At the HISS level, a regular Si-Si bond with added 2 F near the interface of SiO₂ on Si₀.₅Ge₀.₅(001) strained to Si (within Si₀.₅Ge₀.₅, 1.6 Å from interface no. 1) (remark: one site in one model; one charge is only metastable; its depth differs with its charge; the same calculation in HSE06 missed its lab check) shows an energy of the +2/0 transition level relative to the valence-band edge of Si₀.₅Ge₀.₅ of -0.68 eV and an energy of the +1/0 transition level relative to the valence-band edge of Si₀.₅Ge₀.₅ of -0.86 eV. According to HSE06, a Ge vacancy near the interface of HfO2/SiO2 on Si0.5Ge0.5(001) strained to Si (1.7 Å into the Si0.5Ge0.5 from interface 1, the upper (001) face of Si0.5Ge0.5 against SiO2, at a site bonded to 4 Si) (remark: one site in one model; includes a wider rearrangement of the stack; this method missed its lab check) has an energy of the 0/-1 transition level relative to the valence-band edge of Si₀.₅Ge₀.₅ of 0.24 eV, an E_C − E_t (0/-1, Si₀.₅Ge₀.₅) of 0.50 eV, an E(0/-1) − E_V, with E_V of amorphous SiO₂ of 4.73 eV, a trap depth below the conduction band of amorphous SiO₂, 0/-1 transition of 2.74 eV, an E(0/-1) − E_V, with E_V of amorphous HfO₂ of 3.95 eV and a trap depth below the conduction band of amorphous HfO₂, 0/-1 transition of 1.60 eV.